{"compound": "ordered Cd0.25Mg0.5Zn0.25S", "space_group": "P3m1", "system": "P3m1 configuration, 40% heteroatomic pairs", "method": "SevenNet-l3i5 (machine-learned potential)", "energy relative to the P3m1 order with 20% unlike pairs [meV/atom]": 2.858}
{"compound": "Ga4NP2As", "space_group": "P3m1", "system": "P3m1 configuration, 30% heteroatomic pairs", "method": "r²SCAN", "energy relative to the P3m1 order with 20% unlike pairs [meV/atom]": -0.762}
{"compound": "Zr3TiSb2As2", "space_group": "P-6m2", "system": "P3m1 order with 15% unlike pairs", "method": "PET-MAD-S 1.6 (machine-learned potential)", "remark": "doubtful: a label or description may not fit the structure that was computed", "energy relative to the P3m1 order with 20% unlike pairs [meV/atom]": 0.992}
{"compound": "W2MoSiC4", "space_group": "P3m1", "system": "P3m1 order with 40% unlike pairs", "method": "PET-MAD-S 1.6 (machine-learned potential)", "energy relative to the P3m1 order with 20% unlike pairs [meV/atom]": -1.775}